Interstitial H at the As core of the Frank partial of vacancy type in GaAs (F-43m) (Burgers vector 1/3⟨111⟩, line along ⟨110⟩, fault plane (111), lowest core structure found, one defect per 16.0 Å of line) was studied in DFT-r2SCAN (remark: not checked against measurements), where its ε(+1/-1) − E$_{VBM}$ in the bulk equals 0.70 eV.